CaO:Zn (rock salt, 2 Zn_Ca in 16 f.u.) (one quasi-random cell, stress-free, space group Fmm2, pseudocubic axes a ≤ b ≤ c) was studied in DFT-PBEsol (remark: not checked against measurements), where its lattice constant a equals 4.702 Å, its lattice constant b equals 4.710 Å, its lattice constant c equals 4.710 Å, its volume per formula unit equals 26.08 Å³ and its largest deviation of a cell angle from 90° equals 0.1 degrees. layered hexagonal (held flat) ZnO with Be on 8.33% of the cation sites (clamped to the wurtzite phase's (0001) plane at +2% biaxial strain, one quasi-random Zn44Be4O48 cell) was studied in r²SCAN+rVV10 (remark: not checked against measurements), where its lattice constant a equals 3.242 Å and its lattice constant c equals 4.732 Å. Ca/Ge co-doped zinc-blende AlN (4.17% Ca and 4.17% Ge, as fractions of cation sites) (stress-free, one quasi-random Al44Ca2Ge2N48 cell) was studied in r²SCAN+rVV10 (remark: not checked against measurements), where its lattice constant a equals 4.403 Å. perovskite BaTiO3 with 2 Ba replaced by Ca and 2 Ti by Hf in a supercell of 8 formula units (one quasi-random cell, stress-free, space group Cm, pseudocubic axes a ≤ b ≤ c) was studied in r²SCAN+rVV10 (remark: not checked against measurements), where its lattice constant a equals 3.987 Å, its lattice constant b equals 3.987 Å, its lattice constant c equals 4.103 Å, its volume per formula unit equals 65.21 Å³, its mean bond angle at the anions that join octahedra equals 172.0 degrees and its largest deviation of a cell angle from 90° equals 0.3 degrees. perovskite SrTiO3 with 3 Sr replaced by Nd and 3 Ti by Al in a supercell of 8 formula units (one quasi-random cell, stress-free, space group P1, pseudocubic axes a ≤ b ≤ c) was studied in r²SCAN+rVV10 (remark: not checked against measurements), where its lattice constant a equals 3.824 Å, its lattice constant b equals 3.828 Å, its lattice constant c equals 3.863 Å, its volume per formula unit equals 56.54 Å³, its mean bond angle at the anions that join octahedra equals 167.7 degrees and its largest deviation of a cell angle from 90° equals 0.2 degrees. polar orthorhombic (Pca21) ZrO2 with Si on 3.12% of the cation sites and Ce on 3.12% of the cation sites (stress-free, one quasi-random Zr30SiCeO64 cell) was studied in hybrid DFT (HSE06) (remark: not checked against measurements), where its lattice constant a equals 5.294 Å, its lattice constant b equals 5.056 Å and its lattice constant c equals 5.084 Å. Within r²SCAN+rVV10, cubic rocksalt (B1) Al0.67Sc0.33N with calcium and titanium substituting 4.17% and 4.17% of the cations, respectively (stress-free, one quasi-random Al28Sc16Ti2Ca2N48 cell) (remark: not checked against measurements) is found to have a lattice constant a of 4.258 Å. Within DFT (r2SCAN), wurtzite ZnS with Mg on 4.17% of the cation sites (stress-free, one quasi-random Zn46Mg2S48 cell) (remark: not checked against measurements) is found to have a lattice constant a of 3.816 Å and a lattice constant c of 6.259 Å.